Calculated properties

crystal, theory, remark, result
4H-SiC covered by amorphous Si0.7Nb0.3O2.15, dielectric-dependent PBE0, a learned potential made the glass, theoretical insulator gap 7.559 eV
VNi3(001) on top of TiO2(112) [I41/amd], r2SCAN+rVV10, -, shortest distance across 1.81 Å; interface dipole -0.62 eV
"β-Ga2O3/β-Al1.25In0.5Ga0.25O3 heterojunction, coherently strained to (010)-oriented β-Al1.25In0.5Ga0.25O3", a dielectric-dependent hybrid+SOC, this method failed a lab check: barrier for holes, hole barrier from the first layer into the second 0.146 eV
P21/m ZrS3(001) on P3121 Se(10-10), r2SCAN+rVV10, -, work of separation 0.26 J/m²; shortest distance across 3.37 Å; interface dipole -0.09 eV